DFT results

compound; symmetry; system; theory; remark; result
BeK2Rb2AsP; R3m; uniaxially strained by -2% along [11-20]; PBEsol; doubtful; "relative permittivity ε_r (electronic contribution, averaged over directions) 4.611; directionally averaged long-wavelength refractive index 2.147"
InPdY; P-62m; -; HSE06; -; average volume per atom 22 Å^3/atom